First-principles data

Q: What does PET-OMat-S (machine-learned potential) give for ordered SrSe₀.₈Te₀.₂ (I4/m) (remark: without LO-TO splitting)?
A: The highest zone-center phonon is 159 cm-1.